Calculated properties

formula	symmetry	system	functional	remark	result	experiment
PtCaN	P4_2/mmc	neutral vacant N site, periodic cell with 24 atoms	GGA-PBEsol	-	density of states within about 0.4 eV of the Fermi level 0.304 states/eV per atom	-
Al8Ir4Ru11CoTi8	I4mm	-	HSE	-	density of states within about 0.4 eV of the Fermi level 0.197 states/eV per atom	-
CaZrP	P4/nmm	-	r²SCAN+SOC	-	density of states within about 0.2 eV of the Fermi level 0.258 states/eV per atom	-
InZnAu4Sr	-	thin (100)-oriented layer, thickness ≈ 7 Å, Pt substituted for the outermost Au	GGA-PBEsol	-	work function 3.86 eV	-
Ga2Y2Se(11-20) slab	R-3m	8.2 Å thick layer	r²SCAN	-	surface energy 1.25 J/m²	-
wurtzite CdTe	P63mc	(10-10) surface, 15.8 Å film	r²SCAN+rVV10	-	electron affinity 4.03 eV	CdTe (cubic, F-43m): electron affinity 4.28 eV
Bi2PtNi(11-20) slab	P-3m1	8.5 Å thick layer	HSE	doubtful: it includes the strain energy of another functional's geometry	surface energy 0.73 J/m²	-
Pt5Mn	Cmmm	-	GGA-PBEsol	-	lattice constant a 3.879 Å; lattice constant b 11.68 Å; lattice constant c 3.894 Å; density 19.40 g/cm³; mean distance to the nearest neighbour 2.713 Å; shortest distance between two atoms 2.697 Å	-